DFT results

According to HSE06, the (110) surface of Co2Pt [I4/mmm] (7.4 Å film) has a calculated bandgap of 0.00 eV.